Calculated properties

## cadmium arsenide CdAs2 (P-3m1)
r²SCAN+rVV10 results
atomic volume: 22 Å^3/atom